Compound & Symmetry & Case & Functional & Remark & Result \\
\hline
thermal ALD of Ru on Ru(10-11) using Ru(DMPD)2 and H2O & - & doses: 10 Pa for 2 s then 100 Pa for 10 s, with 5 s purges, dmpd: 2,4-dimethylpentadienyl & a mean-field microkinetic model on rev-vdW-DF2 (worse than guessing on published processes) & this model missed its lab check; the model has no sink for the precursor's carbon, so any that stays limits growth; self-limited growth, with solid C favoured & net areal density of Ru atoms added per cycle at 200 °C 0.44 atoms/nm² \\
reactant complex of the gas-phase protolysis Hf(N(CH3)2)4 + (CH3)2NNH2 → Hf(CH3N(CH3)NH)(N(CH3)2)3 + HN(CH3)2 & - & singlet & ωB97X-D3(BJ) & - & distance between the Hf and N atoms whose bond is broken in the reaction 2.08 angstrom; Mayer bond order of the reaction's scissile Hf–N bond 0.95; distance between the H and N atoms whose bond is broken in the reaction 1.01 angstrom; Mayer bond order of the reaction's scissile H–N bond 0.96; Hf-N internuclear distance for the bond formed in going from reactants to products 2.53 angstrom; Mayer bond order (MBO) of the Hf–N bond created during the reaction 0.26 \\
trigonal V2N (vanadium nitride) & P-31m, #162 & migration of the Re interstitial & r²SCAN & - & Bader charge on Re at the saddle point -0.68 e; local magnetic moment on Re in the transition state 0 μB; transition-state relaxation volume 18.4 Å3; minimum Re-N distance at the transition state 2.17 angstrom; minimum Re-V distance at the transition state 2.31 angstrom \\
amorphous In-Zn-O with In:Zn = 2:1 & - & O atom (bonded to 2 In and 1 Zn; 3.30 Å from the defect) at interstitial H (charge +1; as a hydroxyl; nearest metals In at 2.7 Å, In at 2.8 Å, Zn at 2.8 Å, In at 2.9 Å and In at 3.1 Å) & HSE06 on r2SCAN geometries & such values missed their lab check; a learned potential made the glass & oxygen-17 quadrupolar coupling C_Q 4.84 MHz \\
gaseous MoOBr3 & - & name: tribromooxomolybdenum & binary-encounter-Bethe (BEB) theory on G0W0 levels//ωB97X-D3(BJ) & not checked against measurements & 10 eV total electron ionisation (EI) cross-section 0.0879 Å²; 12 eV total electron ionisation (EI) cross-section 0.678 Å²; 15 eV total electron ionisation (EI) cross-section 3.50 Å²; 20 eV total electron ionisation (EI) cross-section 8.17 Å²; 30 eV total electron ionisation (EI) cross-section 13.8 Å²; 50 eV total electron ionisation (EI) cross-section 17.8 Å² \\
B-Ta2O5 & C2/c, #15 & Fe substituting for Ta & r2SCAN with HSE06 band edges & less sure for a partly filled d or f shell; a charge may not be stable; the host's gap is unsure; this method missed its lab check & acceptor ionization energy (0/-) 1.62 eV; acceptor level (0/-) below E_c 3.12 eV; double acceptor level (-/2-) above E_v 1.62 eV; double acceptor level (-/2-) below E_c 3.12 eV \\
HfZrO4 (hafnium zirconium oxide) & Pc, #7 & pair made of Mg substituting for Hf and Ta substituting for Hf, an ordered alloy, in its lowest form at each charge & HSE06 & not checked against measurements & charge-state -1 relaxation volume, Fermi level pinned to the valence band edge -1.8 Å3; relaxation volume at charge -1, Fermi level at the bottom of the conduction band -3.5 Å3; formation energy shift per percent of tensile biaxial (001) strain, q = -1, at E_F = E_V 49 meV/%; strain coefficient of the formation energy for uniaxial stress along [100], tension positive, charge state q = -1, E_F = VBM 25 meV/% \\
hafnon (HfSiO4) & - & pair made of Ti substituting for Hf and a missing Si atom, charge -1, spin 1/2, about C2v symmetry, nucleus: Si with 4 O at 1.62 to 1.64 Å, 4.28 Å from the atom with the most spin, mean of 2 alike & HSE06 & - & net unpaired spin inside the atomic Voronoi polyhedron 0.000 electrons \\
clean titanium (0001) surface & - & ordered monolayer of the amine C6H7N (R-NH2 → RNH2*, R = phenyl), 4.49 molecules per nm², 2 per cell & rev-vdW-DF2 & r2SCAN+rVV10's magnetism here may be an artefact; not every molecule is bonded to the surface; a ring has leant over, and binds through its carbons; without spin, though the layer may be magnetic & avg. no. of bonds to substrate 6.5 per molecule; mean bonding distance between carbon in the molecule and titanium in the surface 2.32 angstrom; N_ads–Ti_surf bond distance 2.15 angstrom \\
gaseous RhClF2 & - & - & r2SCAN-D4//ωB97X-D3(BJ) & the singlet is spin-contaminated, so the true gap may be twice this & relative energy of the singlet (triplet taken as zero) 34.9 kJ mol⁻¹ \\
cubic InP (indium phosphide) & F-43m, #216 & Si_In at the perfect screw dislocation, Burgers vector 1/2⟨110⟩, line along ⟨110⟩, core structure: glide set, reconstructed with a double period, one defect per 16.7 Å of line & HSE06 on r2SCAN geometries & not checked against measurements & most stable charge state at the dislocation core with the Fermi level at mid-gap 1 e; equilibrium charge state q in the bulk for E_F = E_VBM + E_g/2 1 e; +1/-1 charge-state transition energy at the dislocation core, referenced to the bulk valence band edge 1.17 eV \\
β-Si3N4 & - & Rh substituting for Si, charge -2, spin 3/2, about Cs symmetry, nucleus: Si with 4 N at 1.64 to 1.76 Å, 3.08 Å from the atom with the most spin, mean of 2 alike & HSE06 & the isotropic part lacks core polarization & ²⁹Si A-tensor principal component of least magnitude -3.28 MHz; median-magnitude eigenvalue of A(²⁹Si) -4.19 MHz; ²⁹Si principal hyperfine coupling constant of largest magnitude -5.04 MHz \\
4H-SiC & P63mc & vacancy of Si next to interstitial F, on the hexagonal site of Si, net spin 0 μB at charge +1 and 1 μB at charge 0 & HISS & the same atoms are lower as another defect; the spin is unsure; such values missed their lab check & vertical PL energy, conduction band electron captured by the defect at q = +1 2.80 eV; vertical photoionisation energy for hole release from charge state +1 0.88 eV \\
TaP & I41md & (001) surface, NbAs-type structure, 17.1 Å slab, relaxed in the 1×1 cell, cut between atomic planes 1.90 Å apart, with Ta outermost on one side and P on the other & r²SCAN & r2SCAN probably overstates the clean faces' magnetism; the clean faces are a reconstruction, which may need heat to form & E_vac − E_F (on the side cut with Ta outermost) 4.37 eV; E_vac − E_F (on the side cut with P outermost) 5.61 eV \\
unsupported 5-cation-layer HfO2 (111) slab cleaved from the centrosymmetric orthorhombic Pbcn phase & - & indexed on a 4.9 × 5.7 × 5.2 Å cell, at +1.5% biaxial strain, bare & r2SCAN+rVV10 & not checked against measurements; it may have no barrier to the lower form; only metastable & surface formation energy (mean of both faces, relative to the equally strained crystal) 1.70 J/m^2; formation energy from unstrained monoclinic (P21/c) bulk 662.8 meV per cation; ΔE above the lowest-energy configuration found for the same film 73 meV per cation; absolute difference in E_vac between the top and bottom surfaces 0.00 eV \\
protonolysis reaction SiCl2(NH2)2(g) + NH3(g) → SiCl(NH2)3(g) + HCl(g) & - & - & r2SCAN-D4//ωB97X-D3(BJ) & - & heat of reaction ΔH at 298 K 35.2 kJ mol⁻¹ \\